LDA on r2SCAN+rVV10 geometries run on free-standing Hf0.5Zr0.5O2 slab (parent phase: tetragonal P42/nmc, orientation: (100), cation layers: 8), indexed on a 3.6 × 3.6 × 5.2 Å cell, Hf and Zr in alternate planes, at -1.5% biaxial strain, bare (remark: not checked against measurements) finished: bulk energy difference ΔE (equally strained parent crystal minus unstrained monoclinic P21/c) = 75.4 meV per cation
one-shot HSE06 on r2SCAN+rVV10 orbitals and geometries run on free-standing ZrO2 slab (parent phase: polar orthorhombic Pca21, orientation: (101), cation layers: 8), polar axis c, at +1.5% biaxial strain, bare (remark: not checked against measurements) finished: bulk energy difference ΔE (equally strained parent crystal minus unstrained monoclinic P21/c) = 81.5 meV per cation